DFT results

Within WC, ordered In0.4Ga0.6As (No. 44) (remark: doubtful: it includes the strain energy of another functional's geometry) is found to have an energy of formation of -0.3 eV per atom.